Simulation summary

| compound | symmetry | method | average interband ε₂ between 800 and 2500 nm |
|---|---|---|---|
| SrAg2Au10 | Fmmm | r²SCAN | 47 |
| Zr2NiGeSi | C2/m, #12 | r²SCAN | 26 |
| Sc6FeIn2 | P-62m, #189 | r²SCAN | 32 |
| YRh2Bi2 | Pmmn, #59 | r²SCAN | 29 |
| Zr2BC | Cmcm, #63 | r²SCAN | 14 |
| ZrSn2 | P6222, #180 | r²SCAN | 29 |
| Chevrel-phase SrMo6S8 | - | r²SCAN | 5.0 |
| ThZnGe2 | I4/mmm, #139 | r²SCAN | 29 |